{"formula": "CuZn2AlTe4", "sg": "I-42m", "case": "interstitial H", "xc": "the study of a defect (r2SCAN, against HSE06's band edges)", "defect formation energy E_f (E_F at midgap, most favorable chemical potentials) [eV]": 1.79}
{"formula": "As1 Sn2 Te1(0001)", "sg": "R-3m", "xc": "RPBE", "adsorption energy of CO calculated with the RPBE functional [eV]": -0.01, "adsorption energy of COOH calculated with the RPBE functional [eV]": 0.23, "DFT-RPBE adsorption energy of CO relative to that of COOH [eV]": -0.24}
{"formula": "GaZr2CS2", "sg": "P-3m1", "case": "(0001) surface", "xc": "r2SCAN", "vacuum work function [eV]": 4.27}
{"formula": "Mg4 Rh7 Sb6(211)", "sg": "Im-3m", "xc": "RPBE", "DFT-RPBE adsorption energy E_ads of H [eV]": -0.35}